DFT results

formula & system & theory & quadrupole coupling eQVzz/h of ¹⁷O [MHz] & net spin on the atom (in its Voronoi cell) [electrons] \\
\hline
baddeleyite (ZrO2) & Zr-site Os, charge 0, spin 1, about C1 symmetry, nucleus: O with 1 Os at 2.05 Å and 3 Zr at 2.18 to 2.33 Å, 2.05 Å from the atom with the most spin & r2SCAN on HSE06 geometries & -2.75 & 0.095 \\